Simulation summary

Calculations on a neutral O atom on C's site in SiC (4H polytype, (112̄0) face, H-covered) (1.07 nm² cell) with r²SCAN+rVV10 (remark: this method missed its lab check; the dopant has lost some of that site's bonds) yield a segregation energy from the fifth atomic layer to the third atomic layer (negative if favourable) of -0.15 eV and a segregation energy from the fifth atomic layer to the top atomic layer, with that site's H gone to the gas as ½ H2 (negative if favourable) of -1.48 eV.